## monoclinic F6 Lu1 Rb3 (space group C2/m)
r2SCAN+SOC results
theoretical band gap: 5.19 eV

## orthorhombic Mg1 Ni1 Si1(110) (space group Pnma), 10.1 Å thin film
hybrid DFT (HSE06) results
theoretical band gap: 0.00 eV

## monoclinic Bi1 Sc2 Se1 (space group C2/m)
DFT-LDA results
theoretical band gap: 0.00 eV

## hexagonal Ga3 Ge2 Pt1 Sr3(10-10) (space group P-62m), 12.4 Å thin film
HSE12s results
theoretical band gap: 0.00 eV

## cubic Ag3 Ba4 Cu1 Sb4 Sr4 (space group P-43m)
hybrid DFT (HSE06) results
theoretical band gap: 0.44 eV

## monoclinic Ag1 La3 O6(110) (space group P2/m), 12.7 Å thin film
DFT (PBEsol) results
theoretical band gap: 1.07 eV

## tetragonal Ir1 O6 Sc2(001) (space group P42/mnm), 4.7 Å thin film
HSEsol+SOC results
theoretical band gap: 0.00 eV

## tetragonal Au1 Pt1(110) (space group P4/nmm), 7.9 Å thin film
DFT (PBEsol) results
theoretical band gap: 0.00 eV
observed: bulk Au0.5Pt0.5 (alloy): band gap = 0 eV (metallic, no gap)

## hexagonal Ge2 Mn3 Si1 Zr3 (space group P-62m)
HSEsol results
theoretical band gap: 0.00 eV

## monoclinic ordered Hf0.75Zr0.25STe (space group Pm), free-standing 2D crystal, 1-layer
r2SCAN+D3(BJ) results
theoretical band gap: 0.00 eV

## tetragonal Co2 Cr1 Fe1(100) (space group I-4m2), 3.5 Å thin film
DFT (PBEsol) results
theoretical band gap: 0.00 eV

## cubic H6 Na2 Pd1(111) (space group Fm-3m), 4.2 Å thin film
hybrid DFT (HSE06) results
theoretical band gap: 4.63 eV

## tetragonal Bi1 Sc4 Se3 (space group I4/mmm)
DFT (PBEsol) results
theoretical band gap: 0.00 eV

## half-Heusler TiCoAs
DFT (PBEsol) results
theoretical band gap: 1.35 eV

## hexagonal Co4 Ni3(0001) (space group P63/m), 9.9 Å thin film
hybrid DFT (HSE06) results
theoretical band gap: 0.00 eV

## monoclinic Bi2 Br2 Mg1 Mn1 S4 (space group C2/m)
HISS results
remark: not the ground state
theoretical band gap: 2.82 eV